PtIn6Ga2O8 in Fm-3m by DFT-PBE => density ρ 7.29 g/cm^3, E_coh 4.36 eV per atom